{"compound": "SrCuMoN3", "space_group": "P21/c", "system": "no spin", "method": "r2SCAN meta-GGA", "cell volume per atom [Å^3/atom]": 15.1}
{"compound": "ScMgNi₅", "space_group": "R3m", "method": "r2SCAN meta-GGA", "cell volume per atom [Å^3/atom]": 12.8}
{"compound": "Sc₆Ge", "space_group": "C2/m", "method": "r2SCAN meta-GGA", "magnetic moment per atom [μ_B/atom]": 0.12}
{"compound": "LaBiOSeS", "space_group": "P4/nmm", "method": "HSE06 with spin-orbit coupling", "ΔE_g (smallest vertical gap minus band gap, HSE06 with SOC) [eV]": 0.00, "spin–orbit lowering of the HSE06 gap E_g [eV]": 0.46}
{"compound": "LaRhS₃", "space_group": "Pnma", "method": "r2SCAN meta-GGA", "B_0 [GPa]": 100}
{"compound": "ZrTiZn₄", "space_group": "F4̄3m", "method": "r2SCAN meta-GGA", "formation energy per atom [eV per atom]": -0.34}
{"compound": "TiVN₂", "space_group": "P6₃/mmc", "method": "r2SCAN meta-GGA", "magnetic moment per atom [μ_B/atom]": 0.00}
{"compound": "HfTaCo₂", "space_group": "Fm3̄m", "method": "r2SCAN meta-GGA", "cell volume per atom [Å^3/atom]": 15.1}
{"compound": "YNi₄PSe₄", "space_group": "C2/m", "method": "r2SCAN+rVV10", "formation energy per atom [eV per atom]": -0.64}
{"compound": "BiSc₂Se₅", "space_group": "C2/c", "method": "r2SCAN+rVV10", "formation energy per atom [eV per atom]": -1.33}
{"compound": "SrNi₂H₆", "space_group": "P6/mmm", "method": "r2SCAN meta-GGA", "shear modulus G [GPa]": 40, "Young modulus [GPa]": 100}
{"compound": "CoB", "space_group": "Cmcm", "method": "r2SCAN meta-GGA", "shear modulus G [GPa]": 163, "Young modulus [GPa]": 414}
{"compound": "Mg₂Pd₆Pt", "space_group": "P4₂/mnm", "method": "r2SCAN meta-GGA", "calculated density [g cm⁻³]": 10.72, "energy above the lowest-energy combination of other phases [meV per atom]": 4, "cohesive energy of the solid [eV per atom]": 4.19, "electronic density of states at the Fermi level N(E_F) [per eV per atom]": 0.87}
{"compound": "NaTi2Ge2NOF18", "space_group": "P21", "method": "HSE06 hybrid DFT", "calculated direct gap E_g^dir [eV]": 5.65}
{"compound": "TcSi", "space_group": "P2₁3", "method": "r2SCAN meta-GGA", "magnetic moment per atom [μ_B/atom]": 0.00}
{"compound": "Y₂MnTe₄", "space_group": "R3̄m", "method": "r2SCAN+rVV10", "calculated bandgap [eV]": 0.79}
{"compound": "CrNiC", "space_group": "R3̄m", "method": "r2SCAN meta-GGA", "calculated density [g cm⁻³]": 6.95, "energy above the lowest-energy combination of other phases [meV per atom]": 251, "cohesive energy of the solid [eV per atom]": 5.00, "electronic density of states at the Fermi level N(E_F) [per eV per atom]": 0.66}
{"compound": "Sc₁₀ZrO₂N₁₀", "space_group": "C2/m", "method": "r2SCAN meta-GGA", "cell volume per atom [Å^3/atom]": 11.8}
{"compound": "Cr₃Mn₂", "space_group": "I4/mmm", "method": "r2SCAN+DMFT at 600 K with a fixed double counting, paramagnetic", "DMFT gap in the paramagnetic phase [eV]": 0.0, "largest DMFT instantaneous on-site magnetic moment (z component) [Bohr magnetons]": 2.33, "largest dynamically screened local magnetic moment along a single axis in the paramagnetic phase (DMFT) [Bohr magnetons]": 1.13}
{"compound": "Cu₂Zn₃O₄", "space_group": "P1", "method": "r2SCAN meta-GGA", "calculated density [g cm⁻³]": 5.85, "energy above the lowest-energy combination of other phases [meV per atom]": 122, "cohesive energy of the solid [eV per atom]": 3.76}
{"compound": "(130) Sc₂Pd₃PtGa₂ surface", "space_group": "Pmc2₁", "method": "r2SCAN meta-GGA", "workfunction [eV]": 4.25}
{"compound": "NaZnBi", "space_group": "P6₃mc", "method": "r2SCAN+rVV10", "B_0 [GPa]": 41}
{"compound": "Fe₃Ti₂O₈", "space_group": "Cmc2₁", "method": "r2SCAN+U", "B_0 [GPa]": 150}
{"compound": "Zr3FeB4", "space_group": "Pmmm", "system": "no spin", "method": "r2SCAN meta-GGA", "B_0 [GPa]": 211}
{"compound": "V₂MoO₄", "space_group": "Cc", "method": "r2SCAN+U", "B_0 [GPa]": 195}
{"compound": "Ti₃Ta₇V₂Cr₁₈", "space_group": "R3m", "method": "r2SCAN meta-GGA", "calculated density [g cm⁻³]": 9.93, "energy above the lowest-energy combination of other phases [meV per atom]": 38, "cohesive energy of the solid [eV per atom]": 4.71, "electronic density of states at the Fermi level N(E_F) [per eV per atom]": 0.54}
{"compound": "Pt₂Au₂IrO₅", "space_group": "Pmn2₁", "system": "without spin polarization", "method": "r2SCAN meta-GGA", "formation energy per atom [eV per atom]": -0.48}
{"compound": "Li₅Fe₃(PO₄)₄", "space_group": "P2₁/c", "method": "r2SCAN+U", "remark": "the magnetic order is undecided", "magnetic moment per atom [μ_B/atom]": 0.18}
{"compound": "Rb2SrBeH6", "space_group": "P21", "method": "r2SCAN meta-GGA", "formation energy per atom [eV per atom]": -0.41}
{"compound": "BiAl₃Te₆", "space_group": "P3̄1m", "method": "r2SCAN+rVV10", "cell volume per atom [Å^3/atom]": 33.2}
{"compound": "GeSb₂S₇", "space_group": "P1̄", "method": "r2SCAN+rVV10", "magnetic moment per atom [μ_B/atom]": 0.00}
{"compound": "Zn₃O₂Se", "space_group": "P6̄2m", "method": "r2SCAN+rVV10", "calculated density [g cm⁻³]": 5.22, "energy above the lowest-energy combination of other phases [meV per atom]": 229, "cohesive energy of the solid [eV per atom]": 3.40}